## Cu₂NiO₂ (space group C2/c), T = 300 K
r2SCAN+U results
50% thermal conductivity accumulation frequency at 100 nm grain size: 69 cm-1
90% thermal conductivity accumulation frequency at 100 nm grain size: 227 cm-1